WMoSeTe3 [No. 156] (under 3 GPa pressure) was studied in LDA, where its atomic volume equals 21.7 Å³/atom.
LiNbO3 [Cmcm] was studied in HSE06@PBE, where its theoretical smallest direct gap equals 5.366 eV. As measured, LiNbO3 (R3c) has a smallest direct gap of 3.9 eV (single crystal, 298 K, direct transition).
PtNi2RuAl2 [No. 99] was studied in PET-OMat-S (machine-learned potential), where its Hill-averaged shear modulus G_H equals 64.95 GPa, its E_VRH equals 174.8 GPa, its elastic constant C11 equals 260.9 GPa, its elastic constant C12 equals 137.5 GPa, its elastic constant C13 equals 178.0 GPa and its elastic constant C33 equals 196.1 GPa.
V6PtPd [P4/mmm] (+1% biaxial strain in the (001) plane) was studied in PW91, where its near-Fermi-level density of states (DOS, window half-width ≈ 0.2 eV) equals 1.345 states/eV per atom.
A 2D sheet of GaBCO (constrained to the AlBCO lattice) was studied in HSE06 (remark: doubtful), where its CBM depth below vacuum equals 4.18 eV.
Within PBE0@PBE, W2Mo2Se7Te [Pm] is found to have a theoretical band-gap energy of 1.81 eV.
Hg2PF [No. 160] was studied in SevenNet-l3i5 (machine-learned potential), where its elastic constant C44 equals 2.98 GPa.
In3Cu5O4 [No. 6] (under 6 GPa pressure) was studied in PBE, where its near-Fermi-level density of states (DOS, window half-width ≈ 0.4 eV) equals 0.191 states/eV per atom.
molybdic anhydride-II (+1.6% axial strain in the [010] direction) was studied in r²SCAN+rVV10 (remark: without LO-TO splitting), where its ω_max(Γ) equals 1046 1/cm. In experiments on unstrained MoO3 (α, orthorhombic, Pnma), the highest zone-centre phonon is 995 cm⁻¹ (powder, Raman-active modes only, Raman scattering).
MnRhNiSn [No. 216] was studied in LDA, where its near-Fermi-level density of states (DOS, window half-width ≈ 0.2 eV) equals 0.753 states/eV per atom, its Fermi velocity averaged over the Fermi surface equals 3.956 10⁵ m/s, its electron spin polarization in an energy window around E_F equals -30.91 % and its highest spin magnetic moment among all atomic sites equals 3.387 Bohr magnetons.
ordered Cd0.5Zn0.5O [No. 26] (+3% axial strain in the [001] direction) was studied in PBE, where its E(ε) − E(0) equals 3.960 meV atom⁻¹ and its uniaxial stress σ (positive in tension) equals 3.136 GPa.
Pd2Co7Sn3 [No. 156] was studied in PET-OMat-S (machine-learned potential), where its elastic constant C11 equals 217.6 GPa, its elastic constant C12 equals 135.9 GPa, its elastic constant C13 equals 103.6 GPa, its elastic constant C33 equals 227.0 GPa and its elastic constant C44 equals 18.12 GPa.